Computed values

PET-OMat-S (machine-learned potential) gives ZnGeAsP (I212121) an energy relative to the composition-weighted average of ZnGeAs2 and ZnGeP2 in their I-42d forms of 8.521 meV/atom.